Nb3Mn5Co3Al (space group P3m1) / DFT (PBEsol) / E_f: -0.26 eV per atom
RuPd3Ir2Si3 (space group Amm2) / BEEF-vdW / E_f: -0.48 eV per atom
CaTiF5 (space group C2/c) / DFT (LDA) (remark: doubtful: it includes the strain energy of another functional's geometry) / E_f: -3.78 eV per atom
NbPd9Au2 (space group I4/mmm) / MACE-MPA-0 (machine-learned potential) / E_f: -0.22 eV per atom
Na2Li4UO6 (space group P-3m1) / hybrid DFT (HSE06) / E_f: -2.21 eV per atom
Ta2CoAl4 (space group Cm) / hybrid DFT (HSE06) / E_f: -0.28 eV per atom
YScAlIn3Te6 (space group C2), ordered, space group C2, 47% unlike pairs / DFT (r2SCAN) / E_f: -0.80 eV per atom
WAsBi (space group I4/mmm) / hybrid DFT (HSE06) (remark: doubtful: it includes the strain energy of another functional's geometry) / E_f: 0.18 eV per atom